When the vacancy-Si pair (VN–SiN) in β-silicon nitride (P6₃/m) (first N site 3-coordinate by Si, mean 1.73 Å, second N site 3-coordinate by Si, mean 1.74 Å, spin-only moments 0 μB (charge +2) and 1 μB (charge +1), charge +1 in a higher-lying local minimum) is calculated with HSE06 hybrid DFT, the (1+/2+) level relative to the valence band maximum is 2.82 eV and the (1+/2+) level's depth below the conduction band minimum is 2.94 eV.

When W on Zr's site in monoclinic ZrO2 (P21/c) (net spin 0 μB at charge +2 and 1 μB at charge +1) is calculated with HISS (remark: this method missed its lab check), the (1+/2+) level relative to the valence band maximum is 3.28 eV and the (1+/2+) level's depth below the conduction band minimum is 2.86 eV.

When F on S's site in free-standing monolayer 2H-WS2 is calculated with HSE06 hybrid DFT (remark: such values missed their lab check), the (0/1+) level relative to the valence band maximum is 1.13 eV, the (0/1+) level's depth below the conduction band minimum is 1.23 eV, the position of the +1/0 defect transition level relative to E_vac is -4.98 eV, the (1−/0) level relative to the valence band maximum is 2.27 eV, the (1−/0) level's depth below the conduction band minimum is 0.10 eV and the position of the 0/-1 defect transition level relative to E_vac is -3.85 eV.

When the Mo interstitial (Moᵢ) in rhombohedral aluminium fluoride is calculated with HSE06 hybrid DFT (remark: a lower state may be missing; less sure for a partly filled d or f shell; the host's gap may be too narrow; this method missed its lab check), the (2+/3+) level relative to the valence band maximum is 4.19 eV, the (2+/3+) level's depth below the conduction band minimum is 6.34 eV, the (1+/2+) level relative to the valence band maximum is 6.34 eV, the (1+/2+) level's depth below the conduction band minimum is 4.20 eV, the (0/1+) level relative to the valence band maximum is 7.45 eV and the (0/1+) level's depth below the conduction band minimum is 3.09 eV.

We ran rev-vdW-DF2 on Te-substitutional Ge in freestanding ML 2H-MoTe₂ (remark: such values missed their lab check) and found that its (1−/0) level relative to the valence band maximum is 1.00 eV, its (1−/0) level's depth below the conduction band minimum is 0.10 eV, its position of the 0/-1 defect transition level relative to E_vac is -4.08 eV, its (2−/1−) level relative to the valence band maximum is 1.52 eV, its (2−/1−) level's depth below the conduction band minimum is -0.42 eV and its position of the -1/-2 defect transition level relative to E_vac is -3.56 eV.

In experiments on InP (F-43m), the defect level above the valence band is 0.03 eV (for Si, acceptor). When Si on P's site in zinc-blende InP (F-43m) (in its lowest form at each charge) is calculated with r2SCAN meta-GGA, the (1−/0) level relative to the valence band maximum is 0.07 eV, the ∂(ε(0/-1) − E_VBM)/∂P is -1 meV/GPa and the shift per unit pressure of the (0/-1) trap depth measured from the conduction band edge, EC − ET is 87 meV/GPa.

When a single interstitial Mg atom in a-LaAlO₃ (ground-state site in each structural model, averaged over models) is calculated with r²SCAN+rVV10 on r²SCAN geometries (remark: not checked against measurements; a learned potential made the glass; charge or spin leaves the guest in some cells; a charge between them is left out, as it didn't stay on the guest), the (0/2+) level relative to the valence band maximum is 3.77 eV.

We ran HSE06 + a hydrogenic model with r²SCAN's band mass on the K interstitial (Kᵢ) in β-gallium(III) oxide (remark: a lower state may be missing; the host's gap may be too narrow; this method missed its lab check) and found that its (0/1+) level relative to the valence band maximum is 4.19 eV and its (0/1+) level's depth below the conduction band minimum is 0.03 eV.

We ran DD-RSH-CAM on an In substitutional on C (InC) in 4H-silicon carbide (Wyckoff 2b site, 4-fold coordinated by Si, mean neighbour distance 1.88 Å) (remark: this method missed its lab check) and found that its (0/1+) level relative to the valence band maximum is 1.80 eV, its (0/1+) level's depth below the conduction band minimum is 1.54 eV, its (1−/0) level relative to the valence band maximum is 2.22 eV and its (1−/0) level's depth below the conduction band minimum is 1.12 eV.

When B on Si's site next to Ga on Si's site in diamond cubic Si (Fd-3m) (in its lowest form at each charge) is calculated with DD-r²SCAN (remark: the spin is unsure), the (1−/0) level relative to the valence band maximum is 0.16 eV, the ∂(ε(0/-1) − E_VBM)/∂P is -33 meV/GPa and the shift per unit pressure of the (0/-1) trap depth measured from the conduction band edge, EC − ET is 16 meV/GPa.

When an O monovacancy (VO) in orthorhombic hafnia (HfO₂) (Pca2₁) (at the O site with 4 Hf neighbors (average distance 2.18 Å), spin moment 1 μB in the -1 charge state and 0 μB in the -2 charge state) is calculated with DD-r²SCAN, the (2−/1−) level relative to the valence band maximum is 6.01 eV and the (2−/1−) level's depth below the conduction band minimum is 0.86 eV.

When interstitial W in Si2ON2 (Cmc21) is calculated with G0W0@r²SCAN + r²SCAN relaxation energies (remark: a lower state may be missing; spin-orbit coupling matters here, and is left out; less sure for a partly filled d or f shell; the host's gap may be too narrow; not converged with the cell's size; not checked against measurements), the (2−/1−) level relative to the valence band maximum is 5.89 eV.